Q: What does ωB97M-V/SMD//B3LYP-D4 give for VO(OH)2-OVO(OH)2 dissolved in water (reactant state, dash marks the bond to be attacked)?
A: The V-O Wiberg bond order (bond to the leaving group) is 0.85, the intrinsic atomic orbital charge on the central V is 1.51 e, the intrinsic atomic orbital charge on the leaving O is -0.74 e, the HOMO energy is -11.368 eV and the LUMO energy (may be a diffuse state) is -0.835 eV.

Q: What does ωB97M-V/SMD//B3LYP-D4 give for the third intermediate in the aqueous cleavage of the V-O bond of VO(OH)2-OVO(OH)2 (a cluster model of V2O5) by H2O2 (keeping its O-O bond) (3 further explicit waters, etchant at 1 mol/L, a path on which the metal first binds the new group; at this point: with the bond whole and a new group other than water on the metal)?
A: The V-O Wiberg bond order (bond to the leaving group) is 0.65, the intrinsic atomic orbital charge on the central V is 1.44 e and the intrinsic atomic orbital charge on the leaving O is -0.77 e.